DFT results

LDA gives Al2In2Sb3N [Cmm2] (remark: doubtful: the cell and its end members may not have kept one structure) an enthalpy of mixing ΔH$_{mix}$ from the P$\bar{4}$3m end members In$_{4}$Sb$_{3}$N and Al$_{4}$Sb$_{3}$N of -24.69 meV/atom.
PBEsol predicts that AlIn$_{3}$Sb$_{3}$N [R3m] has an enthalpy of mixing ΔH$_{mix}$ from the P$\bar{4}$3m end members In$_{4}$Sb$_{3}$N and Al$_{4}$Sb$_{3}$N of -18.61 meV/atom.